compound; space group; case; theory; remark; result
Mg2STe; P3m1; -; DFT-PBEsol; -; formation energy -1.1 eV per atom
PbSrZr2O6; P4/mmm; -; DFT-PBE; doubtful; hole mass (harmonic mean over directions) 1.845 m_e
MoReS2Se2; P-6m2; at 6 GPa; DFT-PBEsol; doubtful: the cells may be in different spin or electronic states, so their differences needn't come from the stated change; density of states at the Fermi level 0.712 states/eV per atom
Hf3Se4Te2; C2/m, no. 12; at 1.5 GPa; DFT-PBE; -; volume 27 Å³ per atom